DFT results

We ran PBEsol on MgIn5O8 [F-43m] and found that its reflectance at 589 nm is 2.924 %, its index of refraction n for 589 nm light is 1.364, its k (589 nm) is 0.178, its index of refraction n for 193 nm light is 2.106 and its k (193 nm) is 0.937.